According to HISS, LaPrPt₁₀ [Immm, orthorhombic] has a net moment of 0.13 μB per atom. At the DFT-LDA level, CrFe₄Co [F4̄3m, cubic] (constrained to the CrFe₄Pd lattice) shows a net moment of 2.20 μB per atom. At the MS-B86bl level, Ba₂LaRuO₆ [P1̄, triclinic] (pressure: 4 GPa) (remark: not the ground state) shows a net moment of 0.30 μB per atom. According to TM, manganese tetrathiomolybdate [P2/m, monoclinic] has a net moment of 0.61 μB per atom. According to rVV10, NiSc₂S₄ [C2/m, monoclinic] (remark: not the ground state) has a net moment of 0.00 μB per atom. According to GGA-PBEsol, Ti₄CoIrAl₄ [P1̄, triclinic] (remark: doubtful: it relaxed to a cell whose proportions differ from the given one's by over 8%) has a net moment of 0.06 μB per atom. According to HISS, Cu₇Co [Fm3̄m, cubic] (constrained to the Rh₇Co lattice) has a net moment of 0.26 μB per atom. According to OFR2, Ni₂PdIn [P4/mmm, tetragonal] has a net moment of 0.18 μB per atom. At the r2SCAN+rVV10 level, Mg₄MnSe₂Te₃ [Imm2, orthorhombic] (constrained to the Cd₄MnSe₂Te₃ lattice) shows a net moment of 0.50 μB per atom. At the r2SCAN meta-GGA level, BaMnSnSb [Cmcm, orthorhombic] shows a net moment of 1.05 μB per atom. At the r2SCAN meta-GGA level, Li₂ReBr₄Cl₂ [P1̄, triclinic] (remark: not the ground state) shows a net moment of 0.33 μB per atom. According to MS-B86bl, Ca₂LaRuO₆ [P1̄, triclinic] (remark: not the ground state) has a net moment of 0.30 μB per atom. According to rev-vdW-DF2, WPt₂Ni [I4/mmm, tetragonal] (constrained to the TaPt₂Ni lattice) has a net moment of 0.00 μB per atom. At the r2SCAN meta-GGA level, Sr₂MnCdO₂Se₂ [Cm, monoclinic] shows a net moment of 0.00 μB per atom. At the r2SCAN meta-GGA level, WV₄C₅ [P6̄m2, hexagonal] (constrained to the WMo₄C₅ lattice) shows a net moment of 0.35 μB per atom. At the N12 level, Nb2Co [I4/mmm] shows a net moment of 0.13 μB per atom.